Computed values

* amorphous InGaZnO4 with 6.9 OH per nm², reaction O-H* + O-Zr(NEtMe)3* → (O)2Zr(NEtMe)2* + HNEtMe (later ligand exchange; following O-H* + Zr(NEtMe)4 → O-Zr(NEtMe)3* + HNEtMe; the grafted Zr is bonded to one O and one OH of the surface), 1.16 nm² cell: r2SCAN+rVV10 (remark: one patch of a glass that a learned potential made; the saddle covers only a later part of the step; the saddle may be that of another motion) R(H-N) in the transition-state geometry, new bond 1.04 Å, R(Zr-O) in the transition-state geometry, new bond 3.15 Å, TS bond length of the O–H bond that is cleaved 1.77 Å, TS bond length of the Zr–N bond that is cleaved 2.37 Å, lower bound on the imaginary frequency of the transition state 39 cm-1